Computed values

1. beta-trisilicon tetranitride, pair made of a Si antisite on the N site and substitutional Al on the Si site, nitrogen site having 3 silicon neighbours, mean distance 1.73 Å, excess of spin-up over spin-down worth 0 μB at charge +2 and 1 μB at charge +1: DD-r²SCAN (remark: it has rearranged away from the named sites; one charge is never the lowest (negative U); such values missed their lab check) emission FWHM at 0 K for electron capture in charge state +2 0.54 eV
2. a (110) superlattice of perovskite SrTiO3 and CaTiO3, 3 and 1 cation planes in turn, stress-free, space group Pnc2, pseudocubic axes a ≤ b, single domain at 0 K and fixed strain: LDA (remark: the same calculation in r2SCAN+rVV10 missed its lab check; the cell is polar, so this may be a frozen ferroelectric's response; omits the quantum motion that keeps real SrTiO3 non-polar) secant permittivity along the layer normal between ±1 MV/cm 185, out-of-plane ΔP at E = 1 MV/cm 16.31 μC cm⁻², stored energy density at an out-of-plane field of 1 MV/cm 6.80 J/cm³
3. 4H-SiC [P63mc], Cd on Si's site, 4H polytype, charge +1, spin 3/2, on the hexagonal site of Si, about C3v symmetry, nucleus: Cd with 4 C at 2.17 to 2.18 Å, part of the defect, 2.17 Å from the atom with the most spin: HSE06 (remark: the isotropic part lacks core polarization) isotropic part of the hyperfine interaction with cadmium-111 369 MHz, anisotropic ¹¹¹Cd hyperfine coupling constant b (A∥ = a + 2b) -0.66 MHz
4. shorted capacitor with a tetragonal BaTiO3 (001) ferroelectric layer (P4mm) on SrRuO3(001) and under SrVO3(001), each electrode SrO-terminated at the film, 17 cation planes thick, ending in TiO2, cubic perovskite SrRuO3 and cubic perovskite SrVO3 strained to fit the film, abrupt single-domain model, polarized away from the top interface: spin-polarized r²SCAN+rVV10 on geometries relaxed without spin (remark: the same calculation in HSE06 missed its lab check; sensitive to spin; a band edge is near the Fermi level in r2SCAN+rVV10, so carriers may spill into the film) n-type SBH (polarization away from the interface) 0.59 eV, n-type Schottky barrier with polarisation pointing towards the interface 0.06 eV, hole Schottky barrier height with polarization pointing away from the interface 1.63 eV, hole barrier height for polarization directed toward the interface 2.16 eV
5. gaseous Al2(C4H11OSi)2(CH2SiMe3)4 in the saturated vapor over solid Al2(C4H11OSi)2(CH2SiMe3)4 (C4H11OSi has SMILES C[Si](C)(C)C[O-], CH2SiMe3 has SMILES C[Si](C)(C)[CH2-]), molecular crystal, space group P-1, Z = 2 in the primitive cell, hypothetical structure based on the Ga analogue: r²SCAN+rVV10//rev-vdW-DF2 (remark: the same calculation in rev-vdW-DF2 missed its lab check on differences between like compounds; melting and decomposition are ignored) mol. frac. at temp. where VP is 1 Torr 1
6. SiMe3(NHSiMe3) adsorbed on Si0.5Ge0.5(100)-(2×1), with one Cl on each dimer atom, adsorbed without dissociation, 0.82/nm²: rev-vdW-DF2//r²SCAN+rVV10 (remark: not checked against measurements; one random arrangement of the alloy) adsorption energy (negative if bound) -0.46 eV
7. w-aluminium nitride, pair made of substitutional Zn on the Al site and substitutional Ti on the Al site, global-minimum configuration found for each charge state: r²SCAN (remark: not checked against measurements) lowest eigenvalue of the elastic dipole tensor in charge state 0 (positive for lattice expansion) 6.1 eV, middle principal value of the elastic dipole tensor Pij at q = 0 (positive = expands the crystal) 9.3 eV, largest eigenvalue of the defect force-dipole tensor at charge 0 (positive when the defect expands the lattice) 9.4 eV
8. one Ta atom on free-standing monolayer 1H-MoSe2 with two neighbouring empty Se columns: rev-vdW-DF2 on r²SCAN+rVV10 geometries (remark: not checked against measurements; leaving the opening costs more; at its deepest site the atom has taken the place of one Mo, which it pushed off) through-plane migration barrier across the sheet from the deepest site 0.76 eV
9. monoclinic HfO2 [P21/c], Si on Hf's site next to W on Hf's site, charge -2, spin 1, about C1 symmetry, nucleus: O with 1 Si at 1.67 Å, 1 Hf at 2.15 Å and 1 W at 2.15 Å, 2.15 Å from the atom with the most spin: HSE06 (remark: may be spin-contaminated) oxygen-17 hyperfine interaction tensor eigenvalue closest to zero 18.7 MHz, ¹⁷O principal hyperfine coupling constant (middle by magnitude) 25.4 MHz, ¹⁷O HFC principal value Aii (greatest in magnitude) 38.8 MHz, core correction A1c to the ¹⁷O Fermi-contact hyperfine coupling -2.73 MHz
10. pristine W(110), Cl atom (in ClSi; bonded to Si) of reacted SiCl2 (split into ClSi (on W) and Cl (on W)), θ = 0.88 nm⁻²: PBEsol ΔSCF on r²SCAN+rVV10 geometries (remark: not checked against measurements; other products may be lower) Cl 2p3/2 BE shift (after adding the work function of the surface without adsorbates, reference: Cl attached to Si in SiCl2 vapor) -2.25 eV
11. gaseous Se(SMe)2, name: bis(methanethiolato)selenium: G0W0@ωB97X-D3(BJ)//ωB97X-D3(BJ) electron binding energy of occupied level 1, numbered downward from the highest with degenerate levels taken together 8.7 eV, electron binding energy of occupied level 2, numbered downward from the highest with degenerate levels taken together 9.3 eV, electron binding energy of occupied level 3, numbered downward from the highest with degenerate levels taken together 11.7 eV, electron binding energy of occupied level 4, numbered downward from the highest with degenerate levels taken together 12.7 eV, electron binding energy of occupied level 5, numbered downward from the highest with degenerate levels taken together 13.8 eV, electron binding energy of occupied level 6, numbered downward from the highest with degenerate levels taken together 15.1 eV
12. amorphous oxide with a metal composition of In:Ga:Zn = 4:1:1, Zn atom (bonded to 5 O at 1.91 to 2.37 Å), pristine, quenched model 5: LAK on r²SCAN geometries (remark: such values missed their lab check; a learned potential made the glass) nuclear quadrupole coupling constant C_Q of ⁶⁷Zn -22.2 MHz
13. clean Ge(100)-p(2×2) with buckled dimers, C atom (in C6H18N3Sn; bonded to 3 H and N; one of 6 alike) of reacted Sn(NMe2)4 (split into C6H18N3Sn (on Ge) and C2H6N (on Ge)), θ = 0.78 nm⁻²: r²SCAN ΔSCF on r²SCAN+rVV10 geometries (remark: not checked against measurements; other products may be lower) C 1s core-level shift relative to C bonded to 3 H and N in gas-phase Sn(NMe2)4 -0.56 eV, initial-state contribution to the C 1s core-level shift relative to C bonded to 3 H and N in gas-phase Sn(NMe2)4 1.24 eV, final-state (screening) part of the C 1s shift relative to C bonded to 3 H and N in gaseous Sn(NMe2)4 -1.80 eV
14. wurtzite gallium mononitride [P63mc], substitutional Ru on the Ga site, charge +2, spin 1/2, about Cs symmetry, nucleus: Ga with 4 N at 1.93 to 2.03 Å, 3.26 Å from the atom with the most spin: DD-PBE0 on HSE06 geometries ⁶⁹Ga nuclear quadrupole coupling eQV_zz/h 28.9 MHz, Voronoi atomic spin population ρ 0.008 electrons
15. stibnite diantimony trisulfide [Pnma], substitutional Au on the Sb site, Wyckoff 4c, CN = 6 (S), d_avg = 2.84 Å: r²SCAN+rVV10 with HSE06 band edges (remark: such peaks were too low in GaN) free-to-bound emission peak (radiative electron capture, initial q = 0) 0.61 eV
16. F diffusion along the coincidence interface of Rh(111) with bcc Ta(110), matched at 6:5 surface cells, rotated by 19.5°, Ta strained by -0.4% and -2.4%: r²SCAN (remark: this method missed its lab check; an idealized interface; the defect probably lies lower away from the interface) interstitial F migration energy along [-101] 0.02 eV, interstitial F migration energy along [1-21] 2.28 eV
17. O vacancy holding one H in amorphous In-Hf oxide (In:Hf = 5:1): HSE06 (remark: a learned potential made the glass; not checked against measurements) site-to-site standard deviation of the H incorporation energy into the vacancy from H2 gas, per H, q = 0 (empty) and q = +1 (filled), EF at the CBM 0.39 eV, site-to-site standard deviation of the H incorporation energy into the vacancy from H2 gas, per H, q = +2 (empty) and q = +1 (filled), EF at the CBM 0.58 eV
18. elementary step Ti(CH3)Cl3* + * → Ti(CH3)Cl2* + Cl* on Al3Ti(110) with Al termination: harmonic transition-state theory on r²SCAN+rVV10//rev-vdW-DF2 (remark: the same calculation in rev-vdW-DF2 missed its lab check on barriers; may include the slab's own magnetism) log₁₀(k_−1/s⁻¹), reverse step, per site with θ = 1 for each reacting adsorbate, T = 300 °C 9.9
19. cubic indium monophosphide [F-43m], pair made of substitutional O on the P site and substitutional O on the P site, charge +1, spin 1/2, about Cs symmetry, nucleus: P with 4 In at 2.56 Å, 6.53 Å from the atom with the most spin, mean of 2 alike: HSE06 (remark: this charge is never the stable one; the isotropic part lacks core polarization) A_iso(³¹P) 18.9 MHz, ³¹P anisotropic hyperfine coupling constant b (A∥ = a + 2b) 3.93 MHz
20. Os [P63/mmc], dissolved Be: PBEsol on r²SCAN geometries (remark: the same calculation in r2SCAN missed its lab check on differences between solutes) equilibrium activation energy for diffusion by the vacancy mechanism, relative to its most stable site 5.68 eV
21. a-InZnO (In:Zn = 2:1), O atom (bonded to 3 In and 1 Zn; 3.62 Å from the defect) at interstitial H (charge +1; as a hydroxyl; nearest metals In at 2.6 Å, In at 2.7 Å, In at 2.8 Å, In at 2.9 Å and In at 3.0 Å): r²SCAN (remark: not checked against measurements; a learned potential made the glass; without the cell's charged background, about 0.2 eV higher per unit of positive charge; with the core hole its sign may differ) O 1s binding energy shift in the initial-state approximation, relative to the O mean in the pristine film 0.16 eV, initial-state O 1s core-level binding energy shift relative to the same atom in the defect-free structure 0.06 eV
22. a-InZnO (In:Zn = 5:1), In atom (bonded to 6 O; 3.92 Å from the defect) at an O vacancy holding one H (charge +1; as H on metal; the missing O was bonded to 2 In and 2 Zn; nearest metals Zn at 1.9 Å, In at 2.2 Å, In at 2.3 Å, Zn at 2.7 Å and In at 3.8 Å): LAK on r²SCAN geometries (remark: such values missed their lab check, which had only other elements; a learned potential made the glass) indium-115 quadrupolar coupling C_Q 158 MHz
23. monoclinic zirconium(IV) oxide, pair made of substitutional Hf on the Zr site and substitutional Ga on the Zr site, charge state -1: r²SCAN (remark: such values missed their lab check, which had only other elements) initial-state ΔBE(Zr 3d) vs. defect-free crystal (single atom at r = 3.2 Å from defect center) -0.22 eV, initial-state ΔBE(Zr 3d) vs. defect-free crystal (single atom at r = 3.3 Å from defect center) -0.22 eV, initial-state ΔBE(Zr 3d) vs. defect-free crystal (single atom at r = 4.6 Å from defect center) -0.34 eV, initial-state ΔBE(Zr 3d) vs. defect-free crystal (single atom at r = 5.2 Å from defect center) -0.31 eV
24. amorphous oxide with a metal composition of In:Ga:Zn = 1:2:1, Ga atom (bonded to 5 O at 1.84 to 2.00 Å), pristine, quenched model 8: r²SCAN with semicore states (remark: such values missed their lab check; a learned potential made the glass) ⁷¹Ga quadrupole coupling constant (C_Q) -9.2 MHz
25. hydrolytic cleavage of the silicon–germanium bond of the SiGe model compound SiH(OH)2-GeH3 by H3O⁺ in aqueous acid, 1 M etchant, 3 more waters treated explicitly, associative channel, distinct from the lowest-lying path found: ωB97M-V/C-PCM//B3LYP-D4 (remark: this method missed its lab check; a structure keeps a stray imaginary mode; probably too high, as the hydronium must stay beside the bond; ωB97M-V's barriers for Ge and SiGe are far above those from measured etch rates) Gibbs energy of activation at 25 °C taken as the largest increase from the reactants or any preceding minimum 148.2 kJ mol⁻¹
26. Co thermal ALD on the Co(0001) surface with Co(acac)2 as the precursor and H2O as the co-reactant, doses: 10 Pa for 2 s then 100 Pa for 10 s, with 5 s purges, acac: acetylacetonate: a mean-field microkinetic model on r²SCAN+rVV10//rev-vdW-DF2 (worse than guessing on published processes) (remark: this model missed its lab check; the model has no sink for the precursor's carbon, so any that stays limits growth; no sign that the precursor is stable; the precursor may be bound too weakly, as this method favours another spin; saturation is unsure, as dense layers rebuild the surface) high-temperature end of the ALD window for a scan from 50 to 400 °C 400 °C
27. pristine Ir(111), ordered monolayer of the carboxylic acid C12H24O2 (R-COOH → RCOO* + ½ H2, R = undecyl): r²SCAN+rVV10 on rev-vdW-DF2 geometries (remark: not checked against measurements; a thicker slab probably binds a little more strongly; a small difference, which magnifies errors) energy change per molecule added on taking the packing density from 3.93 to 4.49 per nm² (negative if energy is released) -2.4 eV, energy change per molecule added on taking the packing density from 4.49 to 5.24 per nm² (negative if energy is released) -0.7 eV
28. an O vacancy near the interface of amorphous SiO2 on β-Ga2O3(-201), 1.7 Å into the β-Ga2O3 from interface 2, at a site bonded to 3 Ga: r²SCAN (remark: one site in one model; a nearby site is lower; a lower state of another sort isn't counted; not converged with the cell's size; the same calculation in HSE06 missed its lab check) defect transition energy (+2/0) measured upward from the top of the β-Ga2O3 valence band 2.01 eV
29. encounter complex in the gas-phase protolytic reaction of ReCl5 with CH3OH yielding Re(CH3O)Cl4 and HCl, S = 1: ωB97X-D3(BJ) (ωB97X-V for some structures) S − S(separated reactants) at 298 K and 1 bar -147.9 J/(mol K)
30. gaseous Ti(OMe)2, name: dimethoxotitanium: G0W0@ωB97X-D3(BJ)//ωB97X-D3(BJ) (remark: not checked against measurements) electron binding energy of occupied level 1, numbered downward from the highest with degenerate levels taken together 6.6 eV, electron binding energy of occupied level 2, numbered downward from the highest with degenerate levels taken together 7.8 eV, electron binding energy of occupied level 3, numbered downward from the highest with degenerate levels taken together 10.2 eV, electron binding energy of occupied level 4, numbered downward from the highest with degenerate levels taken together 10.7 eV, electron binding energy of occupied level 5, numbered downward from the highest with degenerate levels taken together 14.3 eV, electron binding energy of occupied level 6, numbered downward from the highest with degenerate levels taken together 15.2 eV
31. a-GaZnO (Ga:Zn = 1:5), O atom (bonded to 2 Ga and 1 Zn; 3.72 Å from the defect) at an O vacancy (charge +2; the missing O was bonded to 1 Ga and 3 Zn; nearest metals Zn at 2.2 Å, Zn at 2.4 Å, Zn at 2.8 Å, Ga at 2.9 Å and Ga at 3.1 Å): r²SCAN (remark: such values missed their lab check; a learned potential made the glass; includes a lasting rearrangement of the glass) ¹⁷O quadrupolar coupling constant C_Q 5.13 MHz, η (EFG) 0.52
32. reaction of the HF2⁻ anion with Zr(OH)3–OZr(OH)3 (model compound for ZrO2) that cleaves the Zr–O linkage in water, 4 extra explicit H2O, [etchant] = 1 M, incoming ligand coordinates to the metal first: PBE0-D3(BJ)/SMD//B3LYP-D4 (remark: this method missed its lab check; the change with temperature is unreliable; the metal has fewer neighbors than in many solids, so may react far more easily than its film; the metal may hold too few waters; ωB97M-V's barriers on metals are below measured ones; forms with a further bridge, which can be much lower, were left out) log10 of the per-bond transition state theory rate in s⁻¹ at 80 °C in 1 M etchant 4.8